DFT results

Within DFT (r2SCAN), a Zn atom (neighbours O at 1.85, 1.87 and 2.02 Å; nearest metal Zn at 2.80 Å; 2.31 Å from the defect) at an O vacancy (charge +2; the missing O was bonded to 1 Ga and 3 Zn; nearest metals Ga at 2.1 Å, Zn at 2.3 Å, Zn at 2.4 Å, Zn at 2.5 Å and Zn at 3.2 Å) in amorphous gallium-zinc oxide (1:2 Ga:Zn) (remark: such values missed their lab check; a learned potential made the glass) is found to have an electric quadrupole interaction constant C_Q(⁶⁷Zn) of 46.1 MHz and a quadrupolar asymmetry parameter ηQ of 0.76.
An O atom (bonded to 1 O at 1.30 Å; bonded to the added O; 5.4 Å into the amorphous InGaZnO4 from the interface) at interstitial O (charge +1; spin moment 1 μB; 5.5 Å into the amorphous InGaZnO4 from the interface) in a stack of amorphous Al₂O₃ on an amorphous InGaZnO₄ substrate was studied in hybrid DFT (HSE06) (remark: one small model of the interface; includes a wider rearrangement of the stack), where its ground-state IAO charge of O equals -0.29 e.
Within RPBE//rev-vdW-DF2, the reaction Rh(cod)(Cp)* → Rh(cod)* + (Cp)* on Rh(111) precovered with 7.6 O per nm² (1.57 nm² cell, cod: 1,5-cyclooctadiene) (remark: the layer rearranges into a higher form than its reference, and a lower one may exist; the layer has a lower arrangement that the search missed; the search may have missed a lower arrangement of the layer; the path may rise further; only an estimate, as no saddle converged; the reactant is unbound in this method, so this means little) is found to have an activation barrier relative to the adsorbed reactant of 0.85 eV.
Within DD-PBE0 on HSE06 geometries, Be on Al's site next to Be on Al's site in wurtzite AlN (P63mc) (charge -1, spin 1/2, about Cs symmetry, nucleus: N with 1 Be at 1.84 Å and 3 Al at 1.86 Å, 2.75 Å from the atom with the most spin) is found to have a ¹⁴N isotropic hyperfine coupling constant of 10.2 MHz, a ¹⁴N anisotropic hyperfine constant b (A∥ = a + 2b) of 3.69 MHz, a ¹⁴N NQCC of 0.45 MHz and a spin density integrated over the atom's Voronoi cell of 0.068 electrons.
Within r2SCAN-D4//ωB97X-D3(BJ), the gas-phase abstraction SnCl4 + GeH3 → SnCl3 + GeH3Cl is found to have a 298 K reaction enthalpy of -66.0 kJ mol⁻¹.
Within hybrid DFT (HSE06), substitutional Cd (CdC) in carbon (Fd3̄m) (charge -1, spin 1/2, about C3v symmetry, nucleus: C with 4 C at 1.52 to 1.54 Å, 3.67 Å from the atom with the most spin, mean of 3 alike) is found to have a smallest-magnitude principal value of the ¹³C hyperfine tensor of 5.29 MHz, an intermediate-magnitude principal value of the ¹³C hyperfine tensor of 5.44 MHz, an A(¹³C) principal value (largest in magnitude) of 9.24 MHz and a core-polarization contribution to the ¹³C isotropic hyperfine coupling constant of -0.97 MHz.
An F atom (bonded to 2 Cu of the surface; one of 2 alike) of reacted NF3 (split into FN (on Cu) and 2 × F (on Cu)) on uncovered (100) face of copper (coverage 0.99 per nm²) was studied in RPBE ΔSCF on r2SCAN+rVV10 geometries (remark: not checked against measurements; other products may be lower), where its F 1s binding energy shift relative to F bonded to N in gas-phase NF₃ (work function of the adsorbate-free surface added) equals -7.40 eV.
An O atom (of a hydroxyl; neighbours Ga at 1.92 Å (which has 4 O), Ga at 2.17 Å (5 O), In at 2.37 Å (6 O); H at 0.994 Å; 0.99 Å from the defect) at interstitial H (charge +1; as a hydroxyl; nearest metals Ga at 2.2 Å, Ga at 2.5 Å, In at 2.7 Å, In at 2.8 Å and Ga at 2.8 Å) in amorphous indium-gallium oxide (2:1 In:Ga) (1 eV broadening, energy scale calibrated to ZnO's measured peak) was studied in LAK with a full core hole on r2SCAN geometries (remark: such values missed their lab check; a learned potential made the glass), where its O K-edge absorption threshold (taken at a cross-section of 0.25 Mb) equals 534.03 eV, its normalized first moment of the O K-edge XAS spectrum over 528–548 eV equals 539.53 eV, its X-ray absorption peak energy Ep (O K edge, 1st of 2 peaks) equals 537.2 eV and its O K-edge photoabsorption peak location (no. 2 of 2) equals 539.4 eV.
A pair made of an interstitial Li atom and Li at the Zn position (Liᵢ–Li_Zn) in zincite (zinc oxide) (charge 0) was studied in DFT (r2SCAN), where its Bader atomic charge at a single O site (distance to defect centre: 3.7 Å) equals -1.29 e.
the aqueous conversion of [La(C2H3O2)2(H2O)5]⁺ (distorted capped square antiprismatic, singlet, ligand bound by 4 carboxyl O) to [La(C2H3O2)2(H2O)7]⁺ (capped square antiprismatic, singlet, ligand bound by 2 carboxyl O) (balanced by liquid water; ligand, in any protonation state: acetate) was studied in r2SCAN-D4/SMD//B3LYP-D4 with no outer waters (remark: not checked against measurements), where its standard Gibbs free energy change at 25 °C equals 8.4 kJ mol⁻¹.
Within DFT (r2SCAN), C trapped at a vacancy of Ti in TiSi2 (Cmcm) (C next to 3 Si and 2 Ti) (remark: not checked against measurements) is found to have an Eb of interstitial C to the vacancy (no ZPE, Eb > 0 for attraction) of 0.62 eV and an interstitial C–vacancy binding energy including zero-point energy (positive = attractive) of 0.61 eV.
the reaction Ru(acac)2(CO)2* → Ru(CH3C(O)CHC(CH2)O)(acac)(CO)2* + H* on Ru(10-15) precovered with 5.9 Si per nm² (1.69 nm² cell, acac: acetylacetonate) was studied in RPBE//rev-vdW-DF2, where its transition-state level on the energy profile, with the gas-phase reactant as zero equals 1.58 eV.
the gas-phase protolysis SiH2Cl2 + CH3CH2OH → SiH2ClOCH2CH3 + HCl was studied in r2SCAN-D4//ωB97X-D3(BJ), where its 298 K reaction enthalpy equals -16.1 kJ mol⁻¹.
H₃PO₄-promoted aqueous hydrolysis of the Si–H bond in a SiH₂(SiH₃)-H cluster representing silicon (3 further explicit waters, etchant at 1 mol/L, direct path with no adduct) was studied in r2SCAN-D4/SMD//B3LYP-D4 (remark: this method missed its lab check), where its Gibbs free energy barrier at 25 °C (largest rise from the reactants or any preceding minimum) equals 118.7 kJ mol⁻¹ and its base-10 logarithm of the per-bond Eyring rate in s⁻¹ at 25 °C and an etchant concentration of 1 mol L⁻¹ equals -8.0.
Cu diffusion along the coherent interface of Al(111) with Ti-terminated TiN(111) (matched at 1:1 surface cells, rotated by 0°, TiN strained by -5.6% and -5.6%) was studied in RPBE (remark: the same calculation in r2SCAN missed its lab check; an idealized interface), where its energy difference between substitutional Cu and the most stable state of Cu there equals 0.00 eV and its energy of the Cu_Al–V_Al pair relative to the most stable Cu state there equals 0.67 eV.
Within rev-vdW-DF2 with HSE06 band edges, an interstitial Pt atom (Ptᵢ) in ordered Mg₀.₁₂₅Zn₀.₈₇₅Se (F4̄3m) (an ordered alloy, with the pure elements as reservoirs) (remark: a lower state may be missing; not checked against measurements) is found to have a midgap formation energy of 2.19 eV and a most stable charge state with the Fermi level at midgap of 0.00 e.
Within transition-state theory on ωB97M-V//r2SCAN+rVV10, the reaction O-Fe(acac)2* + H2O → O-Fe(OH)(acac)* + Hacac (co-reactant's ligand exchange; following O-H* + Fe(acac)3 → O-Fe(acac)2* + Hacac; the grafted Fe is bonded to one O of the surface) on α-cristobalite SiO₂(101) with 4.9 Q3 silanols (single Si-OH) per nm² (1.63 nm² cell) (remark: r2SCAN+rVV10 missed its lab check on barriers; a higher saddle may lie on the way; a lower path may exist; the products lie above the transition state) is found to have a log₁₀ of the rate of crossing the barrier from the gas, per free site, in s⁻¹, at p = 1 Torr and T = 100 °C of -1.9, a log₁₀ of the rate of crossing the barrier from the gas, per free site, in s⁻¹, at p = 1 Torr and T = 200 °C of -1.2, a log₁₀ of the rate of crossing the barrier from the gas, per free site, in s⁻¹, at p = 1 Torr and T = 300 °C of -0.8, a log₁₀ of the rate of crossing the barrier from the gas, per free site, in s⁻¹, at p = 1 Torr and T = 400 °C of -0.5, a log10 k (s⁻¹) for barrier crossing from the adsorbed state, 100 °C of -0.1 and a log10 k (s⁻¹) for barrier crossing from the adsorbed state, 200 °C of 2.6.
The reaction I(g) → I(surface) on I adsorbed on clean Ge(100)-p(2×2) with tilted dimers, 6.3 atoms/nm² (1.28 nm² cell) was studied in HSE06//r2SCAN+rVV10 (remark: r2SCAN+rVV10 missed its lab check on metals), where its mean energy change of the reaction on going from zero to this coverage equals -2.37 eV.
Within r2SCAN+rVV10, the band of the bend of OH bonded to two Zn (the lower in wavenumber of 2 such; one mode per cell) at the reacting site before the step O-H* + O-SiH2(NHtBu)* → (O)2SiH2* + tBuNH2 (earlier: SiH2(NHtBu)2 binds at O-H and loses NHtBu as tBuNH2) on amorphous InGaZnO₄ with 6.9 OH/nm² (1.2 nm² cell) (remark: such values missed their lab check in r2SCAN+rVV10; one small patch, and a learned potential made the glass; less sure, as it couples to atoms that were held) is found to have a harmonic wavenumber of 717 cm^-1 and a harmonic wavenumber ν̃ of the deuterated analogue (D instead of H) of 526 cm^-1.
The recoil ejection of HfF from the surface of fluorinated monoclinic HfO₂(001) with 7.6 bridging F per nm², then modified by replacing O with 2 F at 5.7 per nm² (kick along the outward normal to the group HfF as a whole, which has 2 Hf-O and 5 Hf-F bonds to the surface and whose Hf lies 1.61 Å below the highest atom, 1.06 nm² cell at 0 K, one trajectory after a recoil of 7.658 eV) was studied in r2SCAN molecular dynamics (remark: may be off, as the trajectory didn't conserve energy well), where its potential energy gained by the system at time 20.04 fs equals 0.99 eV, its potential energy gained by the system at time 41.04 fs equals 1.96 eV, its potential energy gained by the system at time 65.04 fs equals 3.01 eV, its potential energy gained by the system at time 98.04 fs equals 3.82 eV, its potential energy gained by the system at time 137.04 fs equals 4.69 eV and its potential energy gained by the system at time 188.04 fs equals 4.90 eV.
The reaction Al-O + HF → Al-F + H-O of one molecule with one Al-O bond in amorphous LaAlO3 (at one 1.78 Å bond picked for a low transition state, with the attacked Al bonded to 4 O, and the leaving O to 3 Al and 1 La at angles of 91°, 92° and 175° to the bond, before the molecule comes) was studied in r2SCAN+rVV10 (remark: a learned potential made the glass), where its net atomic charge on the attacked Al (Bader) equals 2.47 e and its Bader charge of the leaving oxygen equals -1.65 e.
Within DD-PBE0 on HSE06 geometries, W at the Hf position (WHf) in ordered Hf₀.₅Zr₀.₅O₂ (Pc) (polar orthorhombic phase, Hf and Zr in alternate (001) planes, charge -1, spin 3/2, about C1 symmetry, nucleus: W with 6 O at 2.06 to 2.21 Å, part of the defect and with the most spin) (remark: transition-metal guests' couplings missed their lab check; the orbital term is left out, and may be large; the isotropic part lacks core polarization) is found to have a b(¹⁸³W) (hyperfine tensor with A∥ = a + 2b) of -2.77 MHz.
Within rev-vdW-DF2, MoCp2 adsorbed on Si-terminated hexagonal MoSi2(10-11) (remark: the surface itself rearranges) is found to have a Bader charge on the adsorbate (net) of -0.86 e, a ΔΦ_ads at an area of 1.78 nm² per adsorbate of -0.92 eV and an ω_max of the adsorbate (harmonic) of 3152 cm^-1.
A pair made of a vacant O site and Ge at the Al position (VO–GeAl) in corundum (alumina) (net spin 1 μB at charge -2 and 0 μB at charge -3) was studied in hybrid DFT (HSE06) (remark: the same atoms are lower as another defect; such values missed their lab check), where its FWHM at 0 K of the luminescence from hole capture by a centre of charge -3 equals 0.64 eV.